Calculated properties

HSE06 run on KNaMg2Si4O10F2 [C2/m] finished: theoretical bandgap = 7.27 eV
r²SCAN run on Ir9 V2 Zn1 [P4/mmm, No. 123] finished: theoretical bandgap = 0.00 eV
HSE06 run on Bi1 O6 Ra2 Yb1 [Fm-3m, No. 225] finished: theoretical bandgap = 3.16 eV
HSE06 run on Na2MgSi [P63/mmc] finished: theoretical bandgap = 0.38 eV